When Sc substituting for Ba in trigonal BaSi2 (space group P-3m1) (11.1% Sc) is calculated with HISS, the density of states within about 0.4 eV of the Fermi energy is 0.181 states/eV per atom.